DFT-PBEsol predicts that a neutral Au antisite on the In site (Au_In) (site 1 of 3) in Au4In3Sn2Sb (No. 156) (30 atoms per supercell) has a density of states within about 0.4 eV of the Fermi level of 0.388 states/eV per atom. DFT-PBEsol gives Zr substituting for Ti (site 3 of 3) in PbTi3O7 (P21/m) (1 in 12) a substitution energy of -0.6 eV.